Simulation summary

HSE06 hybrid DFT gives CsNb3O6 (P-62m) a calculated E_g (direct) of 0.97 eV.
HSE06 hybrid DFT predicts that WO3 (P6_3cm) has a calculated E_g (direct) of 3.49 eV, a density of 6.41 g/cc and an energy relative to competing phases of 9 meV/atom. Measurements on WO3 (P21/c) find a smallest direct gap of 3.5 eV (direct optical gap, photoelectrochemical) and a density of 7.16 g/cm³ (specific gravity).